DFT results

Crystal, Symmetry, System, Method, Remark, Density of states N(E) averaged over approximately EF ± 0.2 eV [states/eV per atom]
Zr2Rh2Ag, P4/mbm, "(100) surface, 3.7 Å film", WC, doubtful, 0.818
(1 0 1) Ru4RhAl5 surface, P4/mmm, film 8.7 angstroms in thickness, r²SCAN, -, 0.646